Simulation summary

LDA predicts that intermetallic Ag4CuNiSn2 (P-4m2) has a density of states at the Fermi level of 0.373 states/eV per atom.